DFT results

compound; symmetry; theory; formation energy from the elements [eV/atom]
Pd4Sn; I4/m; PBE; -0.40